DFT results

Cleavage on the (101) plane of TiSi (space group Pnma) (FeB-type structure, axes b < c < a, cut between atomic planes 0.38 Å apart, with Ti outermost on both sides) was studied in DFT (r2SCAN), where its number of broken bonds per unit area equals 26.9 per nm² and its longitudinal elastic constant normal to the plane equals 294 GPa.
Cleavage on the (10-14) plane of AlN (space group P63mc) (wurtzite structure, cut between atomic planes 0.38 Å apart, with Al outermost on both sides) was studied in DFT (r2SCAN), where its number of broken bonds per unit area equals 16.3 per nm² and its longitudinal elastic constant normal to the plane equals 378 GPa.